DFT-PBE run on PtIrO4 (No. 113), phosphorus substitutional on oxygen (next to 1 Ir and 2 Pt), 1 in 16 finished: density of states within about 0.4 eV of the Fermi level = 0.529 states/eV per atom